{"compound": "Ti4Sb2N", "space_group": "I4/mmm", "method": "r2SCAN meta-GGA", "ρλ along the worst axis [×10⁻¹⁶ Ω m²]": 45.1, "charge-current spin polarization P_j [%]": 12}
{"compound": "orthorhombic SrRhCu", "space_group": "Imma", "method": "r2SCAN meta-GGA", "average Bader volume of Sr [Å^3]": 17.0, "average Bader volume of Rh [Å^3]": 22.0, "average Bader volume of Cu [Å^3]": 16.4}
{"compound": "monoclinic Rb2Y2ZrS6", "space_group": "C2/m", "method": "r²SCAN+rVV10", "formation energy from the elements [eV per atom]": -2.09}
{"compound": "SrSn(PO4)2", "space_group": "C2/m", "method": "r2SCAN meta-GGA", "bulk modulus K [GPa]": 74}
{"compound": "monoclinic Ga2S3 (gallium sesquisulfide)", "space_group": "C2/m", "method": "r²SCAN+rVV10 shifted to the HSE06 gap", "refractive index n along [010] at λ = 589 nm": 2.38, "n at 589 nm along the indicatrix axis 28° from the crystallographic c axis": 2.45, "n(589 nm) at 21° from the a axis": 2.46}
{"compound": "monoclinic Ba2Pt2Al", "space_group": "C2/c", "method": "r2SCAN meta-GGA", "ε_1 at 633 nm": -5.3, "optical dielectric constant (imaginary part, 633 nm)": 14}
{"compound": "rhombohedral SrMnF6", "space_group": "R-3", "method": "r²SCAN + spin-orbit coupling", "magnetic anisotropy energy density [MJ/m³]": -0.030, "E_MAE [meV per magnetic atom]": -0.022, "spin-only magnetisation [T]": 0.30}
{"compound": "triclinic CsSbO(OH)4", "space_group": "P-1", "method": "r2SCAN meta-GGA", "bulk-to-shear modulus ratio": 2.66, "longitudinal sound velocity [km/s]": 3.16, "transverse sound velocity [km/s]": 1.58, "mean sound speed [km/s]": 1.77, "characteristic Debye temperature Θ [K]": 227, "κ_ph,min [W/(m K)]": 0.65}
{"compound": "cubic Rb2SeBr6", "space_group": "Fm-3m", "method": "r²SCAN+rVV10", "density-of-states mass of conduction electrons [m₀]": 0.91, "effective conduction band density of states (300 K) [cm^-3]": 2.2e+19, "energy offset of the second conduction band from the first [eV]": 1.26, "hole effective mass m_p* [m₀]": 1.5, "m_dh* [m₀]": 6.1, "valence-band effective DOS at 300 K [cm^-3]": 3.8e+20}
{"compound": "triclinic C14H13BrO3", "space_group": "P-1", "method": "r²SCAN+rVV10", "CBM effective mass [m₀]": 9.50}
{"compound": "monoclinic Cs2Th(NO3)6", "space_group": "P2_1/c", "method": "r2SCAN meta-GGA", "CBM effective mass [m₀]": 26.00}
{"compound": "monoclinic Na2MgCo3O8", "space_group": "C2/m", "method": "r²SCAN+U", "CBM effective mass [m₀]": 1.40}
{"compound": "orthorhombic SnSe2 (tin(IV) selenide)", "space_group": "Ibam", "method": "HSE06 hybrid DFT", "calculated electronic band gap [eV]": 2.14, "experimental value": "SnSe2 (phase not stated): band gap 1.0 eV (indirect, bulk)"}
{"compound": "orthorhombic VMoB2", "space_group": "Pmc2_1", "method": "r2SCAN meta-GGA", "V 3d PDOS per atom integrated over occupied states": 3.8, "DOS-weighted average of E − E_F over occupied V 3d states [eV]": -2.82, "Mo 4d PDOS per atom integrated over occupied states": 5.2, "DOS-weighted average of E − E_F over occupied Mo 4d states [eV]": -3.77, "B 2p PDOS per atom integrated over occupied states": 2.5, "DOS-weighted average of E − E_F over occupied B 2p states [eV]": -5.11}
{"compound": "monoclinic ordered SrSe0.2S0.8", "space_group": "C2/m", "method": "r²SCAN+rVV10", "density-of-states mass of conduction electrons [m₀]": 1.0, "effective conduction band density of states (300 K) [cm^-3]": 2.6e+19, "energy offset of the second conduction band from the first [eV]": 1.17, "hole effective mass m_p* [m₀]": 0.94, "m_dh* [m₀]": 1.1, "valence-band effective DOS at 300 K [cm^-3]": 3.1e+19}
{"compound": "Ti3Nb2Ge3", "space_group": "P63/mcm", "method": "r2SCAN meta-GGA", "mean interband ε″ (800–2500 nm)": 36}
{"compound": "triclinic KEu(SeO4)2", "space_group": "P-1", "method": "r2SCAN meta-GGA", "density-of-states mass of conduction electrons [m₀]": 9.5, "effective conduction band density of states (300 K) [cm^-3]": 7.4e+20, "energy distance to the next-lowest conduction band with the same spin orientation [eV]": 0.00, "separation between the spin-up and spin-down conduction band minima [eV]": 3.90, "hole effective mass m_p* [m₀]": 17, "m_dh* [m₀]": 11}
{"compound": "hexagonal Ca2NiCuP2", "space_group": "P-6m2", "method": "r2SCAN meta-GGA", "bulk modulus K [GPa]": 87}
{"compound": "monoclinic AgMn(SeO4)2", "space_group": "C2/m", "method": "r2SCAN meta-GGA", "⟨μ_spin(Mn)⟩ including induced moments [Bohr magnetons]": 4}
{"compound": "monoclinic Ca8PdAu2", "space_group": "C2/m", "method": "r2SCAN meta-GGA", "ρλ along the worst axis [×10⁻¹⁶ Ω m²]": 38.2}
{"compound": "ZrTi3Nb3", "space_group": "P21/m", "method": "r2SCAN meta-GGA", "ρλ along the worst axis [×10⁻¹⁶ Ω m²]": 19.4}
{"compound": "tetragonal Ba2Ag5Zn3", "space_group": "P-4m2", "method": "r2SCAN meta-GGA", "density of states at the Fermi level [per eV per atom]": 0.35}
{"compound": "orthorhombic ordered Hf0.125Zr0.875", "space_group": "Immm", "method": "r2SCAN meta-GGA", "Hf 5d PDOS per atom integrated over occupied states": 2.8, "DOS-weighted average of E − E_F over occupied Hf 5d states [eV]": -1.50, "Zr 4d PDOS per atom integrated over occupied states": 3.1, "DOS-weighted average of E − E_F over occupied Zr 4d states [eV]": -1.48}
{"compound": "tetragonal Ca2Rh4Sb3As", "space_group": "P-4m2", "method": "r2SCAN meta-GGA", "ρλ along the worst axis [×10⁻¹⁶ Ω m²]": 74.8}